Crystal  System  Theory  Remark  Result
amorphous In-Ga-Zn oxide (In:Ga:Zn = 1:2:1)  Zn atom (neighbours O at 1.91, 1.94, 2.06 and 2.10 Å; nearest metal Zn at 2.77 Å; 3.77 Å from the defect) at interstitial H (charge +1; as a hydroxyl; nearest metals Ga at 2.5 Å, Ga at 2.5 Å, In at 2.6 Å, Ga at 2.9 Å and Ga at 3.3 Å)  r²SCAN ΔSCF  not checked against measurements; a learned potential made the glass; without the cell's charged background, about 0.2 eV higher per unit of positive charge  Zn 2p XPS binding energy shift vs. the mean over Zn atoms in the defect-free film 0.30 eV
reaction SiCl* → Cl* + Si* on Si/Ti-terminated C54-TiSi2(131) (axes a < b < c)  -  harmonic transition-state theory on RPBE//rev-vdW-DF2  the saddle is mainly another motion than the bond's breaking  log10 of the rate constant of the forward reaction in s⁻¹ at 200 °C 12.0; log10 of the rate constant of the forward reaction in s⁻¹ at 300 °C 12.0; log10 of the rate constant of the forward reaction in s⁻¹ at 400 °C 12.0; base-10 logarithm of the per-site reverse rate constant in s⁻¹ at 300 °C and unit coverages 3.8
a bilayer of α-In2Se3 (fourfold side up) on α-In2Se3 (fourfold side down) in AbBcA AcBbA stacking  at +4% biaxial strain, sites lettered from the bottom, anions in capitals  optB86b-vdW  not checked against measurements; rough, as the gap is nearly or fully closed; sensitive to the choice of valence shells  total energy relative to the AbBcA BaCcB stacking 144.16 meV per unit cell; vertical distance between the nearest atomic planes of adjacent layers 3.791 angstrom
nitrided SiO2 on Si(001)  Si atom (bonded to 3 Si at 2.34 to 2.37 Å; 0.0 Å from the defect's centre; 0.3 Å into the Si from the interface) at a Si dangling bond (backed by three Si, a model of the Pb1 centre) (charge -1; 0.3 Å into the Si from the interface) in a stack  PBEsol ΔSCF on HSE06 geometries  atoms' shifts narrowly missed their lab check; one small model of the interface; the frozen core made Si's shifts 12% too large in test molecules  Si 2p binding energy minus its mean over interior atoms of the silicon without the defect -1.33 eV; ΔE_init(Si 2p) relative to the mean binding energy inside the defect-free Si -1.45 eV; final-state contribution to the Si 2p core-level shift relative to the mean line inside defect-free Si 0.12 eV